First-principles data

PBE0@PBE gives the thortveitite-type Cd₂As₂O₇(110) surface (space group C2/m) (5.6 Å thick) an electron affinity of 4.77 eV.

SCAN gives the Ga1 In3 N4(010) surface (space group Cm) (5.2 Å thick) an electron affinity of 4.80 eV.

GFN1-xTB (tight binding) predicts that C1 Si7 (space group P-43m) has an electronic DOS in a window of about ±0.4 eV centered on the Fermi energy of 0.213 states/eV per atom and a mixing energy relative to C and Si in the Fd-3m structure of 172.7 meV per atom.

PET-OMAD-S (machine-learned potential) predicts that the Hf1 O4 W1(100) surface (space group Pmn2₁) (9.1 Å thick) (remark: doubtful: the cells may differ in a second way, such as a distortion that only some of them made, so their differences needn't come from the stated change) has a surface formation energy of 1.15 J m⁻².

r2SCAN predicts that the β-Ga₂O₃(001) surface (space group C2/m) (22.6 Å thick) has a surface formation energy of 1.34 J m⁻².

PET-OMAD-S (machine-learned potential) gives InGaAlAs3 (space group P3m1) a bulk modulus of 60 GPa.

PBEsol predicts that TlBiSeTe (space group R3m) has a lowest optical phonon frequency at Γ (imaginary shown as negative) of 47.42 cm-1.

PBEsol gives a neutral Al-on-P antisite in Al4AsP3 (space group P-43m) (32-atom cell, from the pure elements) a formation enthalpy of 4.21 eV.

SevenNet-l3i5 (machine-learned potential) gives Bi1 O6 Ru1 Sc1 Ti1 (space group R3) a modulus of rigidity (Hill average) of 30.90 GPa, an isotropic Young's modulus in the Voigt–Reuss–Hill (VRH) scheme of 86.41 GPa, an elastic tensor component C11 of 209.1 GPa, an elastic tensor component C12 of 131.4 GPa, an elastic tensor component C13 of 116.0 GPa and an elastic tensor component C33 of 155.2 GPa.

PBE gives the Al1 Zr1(11-20) surface (space group P-6m2) (7.7 Å thick) a surface formation energy of 1.28 J m⁻².

r²SCAN+D3(BJ) gives a two-dimensional structure of As2 C2 Te1 (space group P-3m1) (2-layer slab) a work function of 4.74 eV.

RPBE gives the c-BN(110) surface (6.4 Å thick) a computed band gap of 2.27 eV. As measured, bulk BN (cubic, F-43m) has a band gap of 6.0 eV (uncertainty 0.5 eV, X-ray emission spectra).

PBEsol+D3 predicts that neutral V_{Ge} in Ge1 O2 (space group P4₃2₁2) (24 atoms/cell) has a cell spin magnetic moment of 4 Bohr magnetons and a largest on-site spin moment of 0.952 Bohr magnetons.

PBEsol gives Mg3As2 (space group Pn-3m) a CBM effective mass of 0.08 m0.

LDA gives the (110) surface of tiemannite (HgSe) (4.3 Å thick) (remark: doubtful: it includes the strain energy of another functional's geometry) a surface formation energy of 0.25 J m⁻².

rVV10 gives a neutral Br-on-Cl antisite (site 1 of 2) in Ru2Cl3Br3 (space group Amm2) (32-atom cell) (remark: doubtful) an electronic DOS in a window of about ±0.4 eV centered on the Fermi energy of 0.599 states/eV per atom.

PBE predicts that B_{C} in C1 Hf1 Si1 Ti1 (space group Pmc2₁) (1 in every 8 substituted) has an electronic DOS in a window of about ±0.4 eV centered on the Fermi energy of 0.362 states/eV per atom.

PBE gives a neutral Li interstitial in SrMg2FeH8 (space group P-3m1) (36-atom cell) a maximum host-atom displacement of 0.195 angstrom.

PBEsol gives the N6 Nb1 Ta5(10-10) surface (space group P-62m) (4.5 Å thick) a work function of 4.60 eV.

PBEsol gives the Pb4 Se4 Sn1 Te1(11-20) surface (space group R3m) (8.7 Å thick) an electron affinity of 3.82 eV.

r2SCAN gives W_{Ta} in Nb1 P2 Ta1 (space group Imm2) (1 in every 9 substituted) (remark: doubtful: it includes the strain energy of another functional's geometry) an energy of substitution of 1.08 eV.

PBEsol predicts that neutral Si_{Co} in fluorite-type CoSi₂ (24 atoms/cell) has an electronic DOS in a window of about ±0.4 eV centered on the Fermi energy of 0.247 states/eV per atom.

MACE-MPA-0 (machine-learned potential) predicts that the (11-20) surface of InGaPAs (space group R3m) (4.1 Å film) has a surface formation energy of 0.49 J m⁻².

vdW-DF2 predicts that Ca3ZnO4 (space group P-43m) (remark: doubtful) has a harmonic average of the effective mass of holes over crystal directions of 6.293 m0.

PBEsol gives the face-centered cubic Co(001) surface (14.1 Å thick) a net spin moment of 1.70 μB/atom.

HSE06 gives neutral V_{Si} (site 4 of 4) in Si (space group C2/m) (48 atoms/cell) (remark: doubtful: the step to a band edge, which was taken from another method's bands, may not hold here) a computed widest gap in the density of states around E_F of 0.340 eV and a computed highest occupied to lowest unoccupied eigenvalue gap of 0.000 eV. As measured, undoped Si (diamond-type) has a band gap of 1.1 eV (indirect).

PET-OMat-S (machine-learned potential) gives Ag1 Au3 In1 Y1 (space group R3m) an atomic volume of 20.6 Å3/atom.

PBEsol gives GaAlN2 (space group Pmn21) a heat of formation of -1.07 eV atom⁻¹.

PET-OMat-S (machine-learned potential) gives neutral V_{Si} (next to 5 Si, 3 Ta and 2 W) in Si4 Ta1 W1 (space group Cmmm) (relative to the pure elements, supercell of 36 atoms) a formation enthalpy of 2.57 eV.

r2SCAN predicts that Cd_{Li} in cubic Li₂S (1 in every 32 substituted) has an a-axis length of 5.746 angstrom, a mean distance between the dopant and its 4 nearest neighbours of 2.716 angstrom and a lattice volume change on a per-atom basis of 2.922 %.

PBEsol predicts that a (111) slab of Pd (approximately 9 Å thick, with Co on the outermost Pd sites) has a net spin moment of 1.16 μB/atom.

PET-OMat-S (machine-learned potential) gives I substituting for Se (2-fold site) in LiPSe2 (space group Cc) (under +2.4% of biaxial strain in the (100) plane (on the ordered crystal's own axes), 1 in 16) an energy of substitution of 0.61 eV.